crystal & space group & system & measured & method & remark & surface energy [J/m2] \\
\hline
Ca$_4$AsSbO(100) & I4mm & d$_{slab}$ = 11.4 Å & - & SevenNet-0+D3(BJ) (machine-learned potential) & - & 0.90 \\
Ta$_2$NbIr(110) & Fm$\bar{3}$m & d$_{slab}$ = 6.8 Å & - & DFT-LDA & doubtful: it includes the strain energy of another functional's geometry & 3.05 \\
D019 Fe$_3$Ga(0001) & - & d$_{slab}$ = 4.1 Å & - & SevenNet-l3i5 (machine-learned potential) & - & 1.49 \\
CrB$_4$(110) & Immm & d$_{slab}$ = 7.2 Å & - & DFT (PBE) & doubtful: it includes the strain energy of another functional's geometry & 2.40 \\
β-TaNO & P21/c & (001) surface, 10.2 Å film & - & SevenNet-0 (machine-learned potential) & - & 1.49 \\
Rb2KScH6 & Fm-3m & (110) surface, 13.0 Å film & - & PET-MAD-S 1.6 (machine-learned potential) & - & 0.38 \\
WIrO$_4$(100) & Cmmm & d$_{slab}$ = 13.1 Å & - & r2SCAN meta-GGA & doubtful: it includes the strain energy of another functional's geometry & 1.88 \\
YNbO$_4$(001) & P2/c & d$_{slab}$ = 5.3 Å & - & r2SCAN meta-GGA & - & 0.99 \\
YVSi$_2$(010) & Pmc2$_1$ & d$_{slab}$ = 10.7 Å & - & DFT-LDA & doubtful: it includes the strain energy of another functional's geometry & 1.81 \\
ordered NbAs$_{0.5}$P$_{0.5}$(010) & Pc & d$_{slab}$ = 9.6 Å & - & PET-MAD-S 1.6 (machine-learned potential) & - & 1.93 \\
TiMoAlC(11$\bar{2}$0) & P$\bar{3}$m1 & d$_{slab}$ = 6.0 Å & - & PET-MAD-S 1.6 (machine-learned potential) & - & 2.56 \\
V$_2$Al$_5$(100) & P4/mbm & d$_{slab}$ = 13.4 Å & - & WC & doubtful: it includes the strain energy of another functional's geometry & 2.10 \\
MoPb2 & P6222 & (0001) surface, 7.6 Å film & - & r2SCAN meta-GGA & - & 0.78 \\
RuCoSi$_4$(110) & C2/m & d$_{slab}$ = 7.1 Å & - & r2SCAN meta-GGA & doubtful: it includes the strain energy of another functional's geometry & 1.91 \\
Au(111) & Im$\bar{3}$m & d$_{slab}$ = 8.4 Å & Au (Fm-3m): mean surface energy = 1.39 J/m² (polycrystal) & EAM (force field) & - & 1.12 \\
Zr2AlN & P63/mmc & (10-10) surface, 8.4 Å film & - & DFT (PBEsol) & - & 2.33 \\
AuAl & Pnma & (001) surface, 6.3 Å film & - & WC & doubtful: it includes the strain energy of another functional's geometry & 1.46 \\
LiBi & P4/mmm & (110) surface, 14.2 Å film & - & PET-OMAD-S (machine-learned potential) & - & 0.46 \\
GaN(10$\bar{1}$0) & - & d$_{slab}$ = 11.0 Å & - & SevenNet-l3i5 (machine-learned potential) & - & 1.53 \\
Ga2AlAsSb2 & Imm2 & (010) surface, 8.6 Å film & - & r2SCAN meta-GGA & - & 0.60 \\
CoCuAl & F-43m & (110) surface, 5.8 Å film & - & DFT (PBEsol) & - & 1.51 \\
PtPdGeSi & Pmc21 & (010) surface, 6.1 Å film & - & DFT (PBEsol) & - & 1.76 \\
ordered RuP$_{0.5}$As$_{0.5}$(010) & Pmc2$_1$ & d$_{slab}$ = 13.0 Å & - & SevenNet-l3i5 (machine-learned potential) & - & 1.55 \\
zinc-blende CdSe(110) & F$\bar{4}$3m & d$_{slab}$ = 13.1 Å & - & r2SCAN meta-GGA & doubtful: it includes the strain energy of another functional's geometry & 0.36 \\
WMo & Imma & (001) surface, 4.5 Å film & - & r2SCAN meta-GGA & - & 3.11 \\
ordered W$_{0.5}$Mo$_{0.5}$Si$_2$(010) & Cmmm & d$_{slab}$ = 3.9 Å & - & DFT (PBEsol) & doubtful: it includes the strain energy of another functional's geometry & 2.64 \\
ordered Ba$_{0.5}$Sr$_{0.5}$Cl$_2$(101) & P4/mmm & d$_{slab}$ = 12.3 Å & - & DFT (PBEsol) & - & 0.19 \\
CsYAg$_8$(010) & C2/m & d$_{slab}$ = 9.4 Å & - & DFT-LDA & doubtful: it includes the strain energy of another functional's geometry & 0.82 \\
ordered GeSe$_{0.5}$Te$_{0.5}$(010) & Cm & d$_{slab}$ = 6.1 Å & - & PET-OMat-S (machine-learned potential) & - & 0.35 \\
ordered Rb$_{0.4}$K$_{0.6}$Cl(010) & C2/m & d$_{slab}$ = 5.3 Å & - & PET-MAD-S 1.6 (machine-learned potential) & - & 0.24 \\
VTiO$_4$(010) & Cmmm & d$_{slab}$ = 6.5 Å & - & SevenNet-0 (machine-learned potential) & - & 0.32 \\
ordered PbSe$_{0.5}$Te$_{0.5}$(11$\bar{2}$0) & R$\bar{3}$m & d$_{slab}$ = 4.4 Å & - & DFT (PBE) & doubtful: it includes the strain energy of another functional's geometry & 0.17 \\